Simulation summary

cubic EuPo in No. 225
functional: r²SCAN+rVV10
average Bader charge of Eu: 1.36 e
average Bader charge of Po: -1.36 e

tetragonal Ag2MnSnTe4 in No. 121
functional: r²SCAN+rVV10
Ag 4d PDOS per atom integrated over occupied states: 9.9
occupied Ag 4d band center relative to the valence band maximum: -3.96 eV
Mn 3d PDOS per atom integrated over occupied states: 5.4
occupied Mn 3d band center relative to the valence band maximum: -3.41 eV
Sn 5s PDOS per atom integrated over occupied states: 1.4
occupied Sn 5s band center relative to the valence band maximum: -8.22 eV

orthorhombic Ca3Pd2Ga2 in No. 57
functional: r2SCAN
calcium 3d density of states at the Fermi energy per eV per calcium atom: 0.25
palladium 4d density of states at the Fermi energy per eV per palladium atom: 0.13
gallium 4s density of states at the Fermi energy per eV per gallium atom: 0.019
gallium 4p density of states at the Fermi energy per eV per gallium atom: 0.78

tetragonal Mg3CrAu12 in No. 123
functional: r2SCAN
bare plasma frequency ωpl: 6.49 eV
Fermi velocity vF (rms): 9.55 ×10⁵ m/s
ρ·λ: 11.6 ×10⁻¹⁶ Ω m²
smallest principal plasma frequency: 6.26 eV
ωp,max: 6.60 eV
electrical resistivity times electron mean free path (ρ·λ) for transport along the best axis: 11.4 ×10⁻¹⁶ Ω m²

orthorhombic CaPtAl in No. 62
functional: r2SCAN
elastic tensor component C44: 57.9 GPa
elastic tensor component C55: 35.9 GPa
elastic tensor component C66: 30.5 GPa

Sr2Pt6SnSi in C2/m
functional: r2SCAN
V/N: 21.6 Å^3/atom

monoclinic NaInP2O7 in No. 5
functional: r²SCAN + spin-orbit coupling
energy separation of the spin-split valence bands: 0.00 meV
SOC-induced conduction-band spin splitting: 0.00 meV

monoclinic Li3YPu2Te6 in No. 12
functional: r²SCAN+rVV10
absolute value of the spin moment μS at the Pu site (SOC included): 4.78 μB